DFT results

Calculations on the gas-phase ligand-exchange reaction HfI<sub>4</sub> + Si<sub>2</sub>H<sub>6</sub> → HfHI<sub>3</sub> + SiH<sub>3</sub>SiH<sub>2</sub>I with PBE0-D3(BJ)//ωB97X-D3(BJ) (remark: not checked against measurements) yield a reaction enthalpy at 298 K of 110.8 kJ/mol.
With PW6B95-D3(BJ)//ωB97X-D3(BJ), we obtain for the gas-phase silylation MoCl4 + Si2H6 → Mo(SiH3)Cl3 + SiH3Cl (remark: not checked against measurements) a reaction enthalpy at 298 K of -5.9 kJ/mol.
Calculations on the gas-phase reaction RuHCl2 → RuCl + HCl with r2SCAN-D4//PBE0-D3(BJ) (remark: not checked against measurements; spin-orbit coupling is treated only roughly) yield a reaction enthalpy at 298 K of 242.1 kJ/mol.
With r2SCAN+rVV10//PBE0-D3(BJ), we obtain for the gas-phase reaction AlH2(hfac) → AlH(hfac) + H (hfac: hexafluoroacetylacetonate) (remark: not checked against measurements) a reaction enthalpy at 298 K of 259.9 kJ/mol.
Calculations on the gas-phase reaction CHICO → CHI + CO with rev-vdW-DF2//PBE0-D3(BJ) (remark: not checked against measurements; a ground state's spin is unsure) yield a reaction enthalpy at 298 K of 301.5 kJ/mol.
With ωB97M-V//PBE0-D3(BJ), we obtain for the gas-phase reaction Al(dmap)I2 → Al(CH3NCH2CH(CH3)O)I2 + CH3 (dmap: 1-dimethylamino-2-propoxide) (remark: not checked against measurements) a reaction enthalpy at 298 K of 330.3 kJ/mol.
With optB88-vdW//PBE0-D3(BJ), we obtain for the gas-phase reaction cyclo[CH2CH2CH2CH2CH2CH2CHCH] → cyclo[CH2CH2CH2CH2CH2CHCHCH] + H (remark: not checked against measurements) a reaction enthalpy at 298 K of 333.4 kJ/mol.
Calculations on the gas-phase ligand-exchange reaction MoOCl<sub>4</sub> + AlI<sub>3</sub> → MoOCl<sub>3</sub>I + AlClI<sub>2</sub> with r2SCAN-D4//ωB97X-D3(BJ) (remark: not checked against measurements) yield a reaction enthalpy at 298 K of -9.3 kJ/mol.
With ωB97M(2)//PBE0-D3(BJ), we obtain for the gas-phase reaction Hf(iBu)(NMe2)3 → HfH(NMe2)3 + Me2C=CH2 (remark: not checked against measurements) a reaction enthalpy at 298 K of 103.7 kJ/mol.
With ωB97M(2)//PBE0-D3(BJ), we obtain for the gas-phase reaction Ti(NMe2)3(OiPr) → TiH(NMe2)3 + Me2CO (remark: not checked against measurements) a reaction enthalpy at 298 K of 213.4 kJ/mol.
With RPBE//PBE0-D3(BJ), we obtain for the gas-phase reaction Al(N(CH3)2)2(EtCp) → Al(cyclo[C(CHCH3)CHCHCHCH])(N(CH3)2) + HN(CH3)2 (remark: not checked against measurements) a reaction enthalpy at 298 K of 148.0 kJ/mol.
With CCSD(T)//PBE0-D3(BJ), we obtain for the gas-phase reaction Hf(NEt2)(OMe)3 → HfH(OMe)3 + EtN=CHMe (remark: not checked against measurements) a reaction enthalpy at 298 K of 168.8 kJ/mol.